DFT results

formula  symmetry  functional  remark  result
Ir3Cr  Pm-3m  HSE06  doubtful  mean density of states in a window of roughly ±0.2 eV centred on EF 0.496 states/eV per atom; spin polarization near EF 40.93 %; largest local spin magnetic moment μ_spin 2.899 μ_B
Y2C3N6  R-3c  PBEsol  -  V/N 16.0 Å³ per atom
Hg2PoTe  P4/mmm  HSE06  -  min. optical phonon freq. at Γ (imag. as negative) 20.76 cm-1
NiPt2Zr3Ge3  P3m1  HSEsol+SOC  -  average electron effective mass 0.93 mₑ
NiPtIr2  Pmm2  r2SCAN  -  V/N 13.6 Å³ per atom
ZrMnCoSn  F-43m  HSE06  -  min. optical phonon freq. at Γ (imag. as negative) 201.1 cm-1
Al3Ga2PAs4  Imm2  HSE06  -  theoretical minimum vertical band gap 2.076 eV
RhLiNa2H6  P-3m1  PBEsol  -  bulk modulus B 20 GPa